Calculated properties

MoO2Cl2* dissociation to MoOCl2* + O* on O/Mo(321) with an initial coverage of 10.8 O atoms/nm², slab cell with a surface area of 1.11 nm² | harmonic transition-state theory on r²SCAN+rVV10//rev-vdW-DF2 (remark: the same calculation in rev-vdW-DF2 missed its lab check on clean surfaces' barriers; the barrier may be far too high, as the path may not begin at the reactant's lowest pose; the saddle has no imaginary mode on a rigid slab; the layer rearranges into a higher form than its reference, and a lower one may exist; an earlier saddle may be higher; may be too fast, as any rise to the separated fragments isn't counted) | log10 of the reactive sticking probability at 300 °C, assuming no blocking by the layer: 0.0
the reaction Ru(tmm)(CO)3* → Ru(CH2C(CH)CH2)(CO)3* + H* on Ru(0001) precovered with 7.5 NH per nm², 1.59 nm² cell, tmm: trimethylenemethane | harmonic transition-state theory on RPBE//rev-vdW-DF2 (remark: may be too fast, as any rise to the separated fragments isn't counted) | log10 of the reactive sticking probability at 300 °C, assuming no blocking by the layer: -13.1